DFT results

PET-MAD-S 1.6+D3(BJ) (machine-learned potential) run on C6H5N3OS (P21, #4) (remark: without LO-TO splitting) finished: highest Γ-point phonon frequency = 3197 cm-1
SevenNet-l3i5 (machine-learned potential) run on Nb3AlN2 (P63/mmc, #194) finished: average volume per atom = 13.2 Å³ per atom